First-principles data

Formula; Space group; Case; Method; Remark; Result
Fe6 Gd1 Si6; P6/mmm, no. 191; -; PBE+U; -; maximum atom-resolved spin moment 6.960 μ_B
MgPbSe2; R3m; -; LDA; without LO-TO splitting; highest-frequency Γ mode without LO–TO splitting 276 cm^-1
WFe2Al; Fm-3m; on the lattice of NbFe2Al; AM05; -; magnetic moment per atom 0.22 μB per atom
Ruddlesden-Popper Sr2TiO4; I4/mmm; +2% biaxial strain in the (110) plane; PBE; -; computed lowest direct bandgap 2.096 eV